When rhombohedral Ca₂Ni₃Rh in R3̄m, rhombohedral is calculated with r2SCAN meta-GGA, the ρλ along the worst axis is 18.6 ×10⁻¹⁶ Ω m² and the spin polarization of the current is -16 %.